formula	space group	system	measured	method	remark	result
ordered WGe₀.₅Si₁.₅	P2/m	-	-	r²SCAN	-	density of states within about 0.4 eV of the Fermi level 0.124 states/eV per atom
CsKH₂F₄	I422	(100) surface plane, d_slab = 5.9 Å	-	PBE+D3(BJ)	doubtful: the cells may differ in a second way, such as a distortion that only some of them made, so their differences needn't come from the stated change	calculated smallest direct gap 6.565 eV
LaLuTaNbO₈	P2	-	-	GGA-PBEsol	-	mean electronic relative permittivity 4.948; long-wavelength refractive index (mean over directions) 2.224
ordered InP₀.₅Sb₀.₅	R3m	(112̄0) surface plane, d_slab = 8.8 Å	-	GGA-PBE	doubtful: it includes the strain energy of another functional's geometry	surface energy 0.3 J/m2
ordered ZnSe₀.₅Te₀.₅	R3m	Va_Te[0], 28-atom host supercell, chemical potentials taken from the elemental phases	-	GGA-PBEsol	-	formation energy 2.6 eV
Fe2CoNi	P4/mmm	-	-	DFT-LDA	-	density of states within about 0.2 eV of the Fermi level 1.232 states/eV per atom; mean Fermi velocity 2.307 10⁵ m/s; spin polarisation near the Fermi level -68.07 %; largest spin moment on one atom 2.524 μB
MgZn2S2Se	P3m1	(11-20) surface, 7.8 Å film	-	PBE0@PBE	-	calculated band gap 4.3 eV
CoPt2Ni	Pmmm	(110) surface, 6.4 Å film	-	GGA-PBE	-	density of states within about 0.2 eV of the Fermi level 1.299 states/eV per atom; spin polarisation near the Fermi level -63.93 %; largest spin moment on one atom 2.004 μB
CuGaSeTe	Cc	-	-	GGA-PBE	without LO-TO splitting	highest zone-center phonon frequency 224 cm-1
Al₃PAs₂	P3m1	-	-	HSE06@PBE	-	calculated band gap 2.1 eV
GaAl₂As₃	I4̄m2	-	-	BLYP	-	calculated band gap 1.1 eV
Cd₂AsBr	P3m1	(112̄0) surface plane, d_slab = 6.7 Å	-	PBE+D3(BJ)	-	electron affinity 3.9 eV
InAlAsSb	R3m	(112̄0) surface plane, d_slab = 6.5 Å	-	GGA-PBE	-	calculated band gap 0.2 eV
SnS	Pnma	(010) surface plane, d_slab = 4.0 Å	SnS (Pnma): ionisation energy = 4.71 eV (single crystal, 300 K, XPS)	DFT-LDA	-	ionization energy 5.4 eV
Hf₃Ge₂	P4/mbm	-	-	DFT-LDA	-	density of states within about 0.4 eV of the Fermi level 0.651 states/eV per atom
LaCuSbO	P4/nmm	(101) surface plane, d_slab = 7.6 Å	-	GGA-PBE	-	work function 2.5 eV
Y2CO	R-3m	F substituting for O, 1 in 7	-	DFT-LDA	doubtful: it includes the strain energy of another functional's geometry	substitution energy 0.4 eV
In4GaP4As	Cm	(010) surface, 8.2 Å film	-	PET-OMat-S+D3(BJ) (machine-learned potential)	-	surface energy 0.8 J/m2
wurtzite InN	P63mc	neutral C interstitial, 36-atom cell, In-rich	-	GGA-PBEsol	-	formation energy 4.2 eV
MoReS3Te	P3m1	neutral Te vacancy, 24-atom cell, from the pure elements	-	SevenNet-0 (machine-learned potential)	doubtful: it includes the strain energy of another functional's geometry	formation energy -1.1 eV
ordered Ge₀.₂₅Si₀.₇₅	P4̄m2	Va_Si[0] (next to 4 Si), 64 atoms per supercell	-	HSE	-	largest spin moment on one atom 0.082 μB
Hf₂SnS₂Se₄	Cm	-	-	r²SCAN+D3(BJ)	-	mean distance from Sn to its 6 nearest neighbours 2.642 Å; mean distance from Hf to its 6 nearest neighbours 2.638 Å
LaPdGa₃	I4̄m2	(100) surface plane, d_slab = 6.3 Å	-	DFT-LDA	-	surface energy 1.3 J/m2
RuCoSi₂	P2₁	(100) surface plane, d_slab = 4.6 Å	-	GGA-PBEsol	-	mean distance to the nearest neighbour 2.308 Å; distance between the film's outermost nuclei 3.329 Å; shortest distance between two atoms 2.298 Å